First-principles data

| Compound | Case | Theory | Remark | Initial-state Ga 1s binding-energy shift (relative to its element's mean in the defect-free film) [eV] | Initial-state Ga 1s binding-energy shift (relative to the same atom without the defect) [eV] |
|---|---|---|---|---|---|
| a-InGaO (In:Ga = 1:5) | Ga atom (bonded to 5 O; 3.17 Å from the defect) at an O vacancy holding one H (charge -1; as H on metal; the missing O was bonded to 1 In and 2 Ga; nearest metals Ga at 1.6 Å, In at 1.7 Å, Ga at 2.2 Å, Ga at 3.3 Å and In at 3.4 Å) | r2SCAN meta-GGA | not checked against measurements; a learned potential made the glass; metals trap two of the electrons, and in HSE06 such forms are almost never as stable as charge +1; includes a lasting rearrangement of the glass; without the cell's charged background, about 0.2 eV higher per unit of positive charge; with the core hole its sign may differ | -0.23 | 0.01 |
| a-InGaO (In:Ga = 3:1) | Ga atom (neighbours O at 1.89, 1.90, 1.92, 2.10 and 2.19 Å; H at 1.88 Å; nearest metal Ga at 3.03 Å; 1.88 Å from the defect) at an O vacancy holding one H (charge -1; as H on metal; the missing O was bonded to 3 In and 1 Ga; nearest metals In at 1.9 Å, In at 2.0 Å, Ga at 2.1 Å, In at 2.7 Å and Ga at 3.7 Å) | r2SCAN meta-GGA | not checked against measurements; a learned potential made the glass; it may ionize in a larger cell; metals trap two of the electrons, and in HSE06 such forms are almost never as stable as charge +1; without the cell's charged background, about 0.2 eV higher per unit of positive charge; with the core hole its sign may differ | 0.14 | 0.22 |
| a-GaZnO (Ga:Zn = 1:1) | Ga atom (bonded to 4 O; 3.17 Å from the defect) at interstitial H (charge -1; as a hydroxyl; nearest metals Zn at 2.4 Å, Ga at 2.4 Å, Zn at 2.4 Å, Zn at 2.6 Å and Ga at 3.2 Å) | r2SCAN meta-GGA | not checked against measurements; a learned potential made the glass; metals trap two of the electrons; includes a lasting rearrangement of the glass; without the cell's charged background, about 0.2 eV higher per unit of positive charge; with the core hole its sign may differ | 0.13 | -0.04 |
| amorphous In-Ga-Zn oxide (In:Ga:Zn = 4:2:3) | Ga atom (with a share of the trapped electrons; neighbours O at 1.90, 1.93 and 2.04 Å; nearest metal Zn at 2.60 Å; 1.69 Å from the defect) at an O vacancy (charge 0; the missing O was bonded to 1 In, 1 Ga and 1 Zn; nearest metals Ga at 1.7 Å, Zn at 1.9 Å, In at 2.4 Å, Zn at 3.0 Å and Zn at 3.5 Å) | r2SCAN meta-GGA | not checked against measurements; a learned potential made the glass; with the core hole its sign may differ | -0.08 | -0.07 |
| amorphous In-Ga-Zn oxide (In:Ga:Zn = 1:2:1) | Ga atom (bonded to 4 O; 3.75 Å from the defect) at an O vacancy (charge 0; the missing O was bonded to 2 Ga and 2 Zn; nearest metals Ga at 1.3 Å, Zn at 1.8 Å, Zn at 2.0 Å, Ga at 2.4 Å and Ga at 3.2 Å) | r2SCAN meta-GGA | not checked against measurements; a learned potential made the glass; includes a lasting rearrangement of the glass; with the core hole its sign may differ | -0.15 | 0.01 |
| a-GaZnO (Ga:Zn = 5:1) | Ga atom (bonded to 4 O; 2.87 Å from the defect) at interstitial H (charge +1; as a hydroxyl; nearest metals Ga at 2.4 Å, Ga at 2.4 Å, Ga at 2.5 Å, Ga at 2.9 Å and Zn at 3.1 Å) | r2SCAN meta-GGA | not checked against measurements; a learned potential made the glass; without the cell's charged background, about 0.2 eV higher per unit of positive charge; with the core hole its sign may differ | 0.22 | 0.08 |
| non-crystalline In–Ga–Zn oxide with [In]:[Ga]:[Zn] = 2:3:1 | Ga atom (neighbours O at 1.80, 1.89 and 1.92 Å; H at 1.59 and 2.01 Å; nearest metal Ga at 2.91 Å; 1.59 Å from the defect) at an O vacancy holding two H (charge 0; as two H on metals; the missing O was bonded to 2 In and 1 Ga; nearest metals Ga at 1.8 Å, In at 2.1 Å, In at 2.5 Å, Ga at 3.0 Å and Zn at 3.0 Å) | r2SCAN meta-GGA | not checked against measurements; a learned potential made the glass; with the core hole its sign may differ | 0.33 | 0.46 |
| InGaZnO4 (amorphous, quench rate = 3 K/ps) | Ga atom (bonded to 4 O; 2.75 Å from the defect) at an O vacancy with one H 2.2 Å away (charge -1; as H on metal; the missing O was bonded to 1 In, 1 Ga and 2 Zn; the metals nearest to the vacant site are Ga at 1.7 Å, Zn at 1.8 Å, Zn at 2.3 Å, In at 2.4 Å and Zn at 2.9 Å) | r2SCAN meta-GGA | not checked against measurements; a learned potential made the glass; metals trap two of the electrons, and in HSE06 such forms are almost never as stable as charge +1; without the cell's charged background, about 0.2 eV higher per unit of positive charge; with the core hole its sign may differ | -0.46 | -0.13 |
| a-InGaO (In:Ga = 1:1) | Ga atom (bonded to 5 O; 3.67 Å from the defect) at an O vacancy holding two H (charge +2; as one H on metal and a hydroxyl; the missing O was bonded to 2 In and 1 Ga; nearest metals Ga at 1.8 Å, In at 2.3 Å, In at 2.9 Å, In at 3.7 Å and Ga at 3.7 Å) | r2SCAN meta-GGA | not checked against measurements; a learned potential made the glass; without the cell's charged background, about 0.2 eV higher per unit of positive charge; with the core hole its sign may differ | 0.25 | 0.37 |
| a-GaZnO (Ga:Zn = 2:1) | Ga atom (bonded to 4 O; 3.10 Å from the defect) at interstitial H (charge -1; as H on metal; nearest metals Ga at 1.6 Å, Zn at 1.8 Å, Ga at 3.0 Å, Ga at 3.1 Å and Ga at 3.2 Å) | r2SCAN meta-GGA | not checked against measurements; a learned potential made the glass; usually not the lowest form at this charge; includes a lasting rearrangement of the glass; without the cell's charged background, about 0.2 eV higher per unit of positive charge; with the core hole its sign may differ | 0.08 | -0.03 |
| amorphous In-Ga-Zn oxide (In:Ga:Zn = 1:3:2) | Ga atom (bonded to 4 O; 3.71 Å from the defect) at interstitial H (charge +1; as a hydroxyl; nearest metals Ga at 2.4 Å, Zn at 2.6 Å, In at 3.0 Å, Ga at 3.1 Å and Zn at 3.3 Å) | r2SCAN meta-GGA | not checked against measurements; a learned potential made the glass; without the cell's charged background, about 0.2 eV higher per unit of positive charge; with the core hole its sign may differ | 0.04 | 0.04 |
| amorphous In-Ga-Zn oxide (In:Ga:Zn = 1:4:1) | Ga atom (bonded to 4 O; 3.13 Å from the defect) at interstitial H (charge -1; as H on metal; nearest metals Ga at 1.7 Å, Zn at 1.9 Å, Zn at 2.6 Å, Ga at 3.1 Å and Ga at 3.3 Å) | r2SCAN meta-GGA | not checked against measurements; a learned potential made the glass; usually not the lowest form at this charge; without the cell's charged background, about 0.2 eV higher per unit of positive charge; with the core hole its sign may differ | 0.39 | -0.01 |